extra Y atom in OSG (SiCOH) with a methyl group on every Si, q = +2, ensemble mean over amorphous models, lowest-energy site in each by DFT-r2SCAN (remark: the glass is a bond-switching model) -> Bader charge of Y 1.75 e, net spin moment 1 μB
Y_Cu substitutional defect in amorphous Cu50Zr50, averaged over sites by DFT-r2SCAN (remark: a learned potential made the glass) -> Bader charge of Y 1.10 e, Bader volume of Y 16.9 Å³, magnetic moment of Y 0 μB, distance from Y to its nearest atom 2.68 Å
titanium aluminum carbide (Ti2AlC) (No. 194), Y diffusion by exchange with a vacancy, Al-site substitutional–vacancy pair, vacancy also on the Al site by DFT-r2SCAN -> Bader charge of Y (at the transition state) 0.64 e, magnetic moment of Y (at the transition state) 0 μB, relaxation volume (at the transition state) 10.0 Å³, shortest Y-Ti distance (at the transition state) 2.65 Å, shortest Y-Al distance (at the transition state) 3.00 Å
trinickel silicide (No. 221), Y diffusion by exchange with a vacancy, Ni-site substitutional–vacancy pair, vacancy also on the Ni site by DFT-r2SCAN -> Bader charge of Y (at the transition state) 1.42 e, magnetic moment of Y (at the transition state) 0 μB, relaxation volume (at the transition state) 15.7 Å³, shortest Y-Ni distance (at the transition state) 2.52 Å, shortest Y-Si distance (at the transition state) 2.73 Å